Simulation summary

Within r2SCAN, Au5AlSn (C2/c) is found to have a Sn 5p PDOS per atom integrated over occupied states of 2.6 and a DOS-weighted average of E − E<sub>F</sub> over occupied Sn 5p states of -4.00 eV.
Within r2SCAN+U, CoO<sub>6</sub>Sr<sub>2</sub>Ta (C2/m) is found to have a Co 3d PDOS per atom integrated over occupied states of 7.1, an occupied Co 3d band centre relative to the VBM of -2.23 eV, a Ta 5d PDOS per atom integrated over occupied states of 2.5, an occupied Ta 5d band centre relative to the VBM of -3.86 eV, an O 2p PDOS per atom integrated over occupied states of 5.1 and an occupied O 2p band centre relative to the VBM of -2.43 eV.
Within r2SCAN, Cr<sub>2</sub>Pd<sub>9</sub>V (P4/mmm) is found to have a V 3d PDOS per atom integrated over occupied states of 3.7, a DOS-weighted average of E − E<sub>F</sub> over occupied V 3d states of -1.95 eV, a Cr 3d PDOS per atom integrated over occupied states of 4.8, a DOS-weighted average of E − E<sub>F</sub> over occupied Cr 3d states of -1.80 eV, a Pd 4d PDOS per atom integrated over occupied states of 9.3 and a DOS-weighted average of E − E<sub>F</sub> over occupied Pd 4d states of -2.92 eV.
InTe<sub>8</sub>Ti<sub>5</sub> (C2/m) was studied in r2SCAN+rVV10, where its In 5s PDOS per atom integrated over occupied states equals 1.9, its DOS-weighted average of E − E<sub>F</sub> over occupied In 5s states equals -4.43 eV, its In 5p PDOS per atom integrated over occupied states equals 1.0, its Ti 3d PDOS per atom integrated over occupied states equals 2.9, its DOS-weighted average of E − E<sub>F</sub> over occupied Ti 3d states equals -2.12 eV and its Te 5s PDOS per atom integrated over occupied states equals 1.8.
Within r2SCAN+rVV10, PtC<sub>10</sub>N<sub>2</sub>H<sub>8</sub>Cl<sub>4</sub> (P-1) is found to have a C 2p PDOS per atom integrated over occupied states of 2.7, an occupied C 2p band centre relative to the VBM of -5.70 eV, a Cl 3p PDOS per atom integrated over occupied states of 5.3 and an occupied Cl 3p band centre relative to the VBM of -2.90 eV.
Within r2SCAN+rVV10, C<sub>8</sub>H<sub>4</sub>F<sub>4</sub>N<sub>2</sub>O<sub>4</sub> (C2/c) is found to have a N 2p PDOS per atom integrated over occupied states of 1.9, an occupied N 2p band centre relative to the VBM of -8.00 eV, a F 2p PDOS per atom integrated over occupied states of 5.2 and an occupied F 2p band centre relative to the VBM of -6.04 eV.
Ba<sub>6</sub>RhZn<sub>2</sub> (P2<sub>1</sub>/c) was studied in r2SCAN, where its Ba 5p PDOS per atom integrated over occupied states equals 6.0, its DOS-weighted average of E − E<sub>F</sub> over occupied Ba 5p states equals -14.37 eV, its Rh 4d PDOS per atom integrated over occupied states equals 9.1, its DOS-weighted average of E − E<sub>F</sub> over occupied Rh 4d states equals -2.06 eV, its Zn 3d PDOS per atom integrated over occupied states equals 10 and its DOS-weighted average of E − E<sub>F</sub> over occupied Zn 3d states equals -7.33 eV.
Within r2SCAN+U, FeGaIrO<sub>6</sub> (P-31c) is found to have a Fe 3d PDOS per atom integrated over occupied states of 5.6, an occupied Fe 3d band centre relative to the VBM of -6.38 eV, a Ga 4s PDOS per atom integrated over occupied states of 0.5, an occupied Ga 4s band centre relative to the VBM of -6.25 eV, a Ga 4p PDOS per atom integrated over occupied states of 0.6 and an occupied Ga 4p band centre relative to the VBM of -4.87 eV.
Within r2SCAN, V12Rh3Ga (Pmmm) is found to have a Ga 4p PDOS per atom integrated over occupied states of 2.7 and a DOS-weighted average of E − E<sub>F</sub> over occupied Ga 4p states of -3.13 eV.
Within r2SCAN, Ce<sub>3</sub>Ni<sub>6</sub>Si<sub>2</sub> (Im-3m) is found to have a Si 3p PDOS per atom integrated over occupied states of 3.0 and a DOS-weighted average of E − E<sub>F</sub> over occupied Si 3p states of -3.34 eV.
Within r2SCAN, O<sub>5</sub>TeW (Cc) is found to have a W 5d PDOS per atom integrated over occupied states of 3.1, an occupied W 5d band centre relative to the VBM of -4.48 eV, a Te 5s PDOS per atom integrated over occupied states of 1.4, an occupied Te 5s band centre relative to the VBM of -7.73 eV, a Te 5p PDOS per atom integrated over occupied states of 1.7 and an occupied Te 5p band centre relative to the VBM of -4.52 eV.
La3RuCu (P-1) was studied in r2SCAN, where its Cu 3d PDOS per atom integrated over occupied states equals 9.7 and its DOS-weighted average of E − E<sub>F</sub> over occupied Cu 3d states equals -3.21 eV.
Rb2Mn(HPO4)(H2PO4)F2 (P21) was studied in r2SCAN+U, where its Rb 4p PDOS per atom integrated over occupied states equals 6.0, its occupied Rb 4p band centre relative to the VBM equals -8.83 eV, its Mn 3d PDOS per atom integrated over occupied states equals 4.8, its occupied Mn 3d band centre relative to the VBM equals -3.56 eV, its H 1s PDOS per atom integrated over occupied states equals 0.4 and its occupied H 1s band centre relative to the VBM equals -8.32 eV.
Al<sub>2</sub>Ca<sub>3</sub>Pd<sub>7</sub> (R-3m) was studied in r2SCAN, where its Pd 4d PDOS per atom integrated over occupied states equals 9.5, its DOS-weighted average of E − E<sub>F</sub> over occupied Pd 4d states equals -3.13 eV, its Al 3p PDOS per atom integrated over occupied states equals 2.2 and its DOS-weighted average of E − E<sub>F</sub> over occupied Al 3p states equals -3.66 eV.
YbNiGa (Pnma) was studied in r2SCAN, where its Ga 4s PDOS per atom integrated over occupied states equals 1.1, its DOS-weighted average of E − E<sub>F</sub> over occupied Ga 4s states equals -6.63 eV, its Ga 4p PDOS per atom integrated over occupied states equals 2.2 and its DOS-weighted average of E − E<sub>F</sub> over occupied Ga 4p states equals -2.56 eV.
Within r2SCAN, Cs<sub>2</sub>IrK<sub>2</sub>O<sub>6</sub> (C2/m) is found to have a Cs 5p PDOS per atom integrated over occupied states of 5.9, an occupied Cs 5p band centre relative to the VBM of -8.25 eV, a K 3p PDOS per atom integrated over occupied states of 5.9, an occupied K 3p band centre relative to the VBM of -12.77 eV, an Ir 5d PDOS per atom integrated over occupied states of 5.7 and an occupied Ir 5d band centre relative to the VBM of -6.17 eV.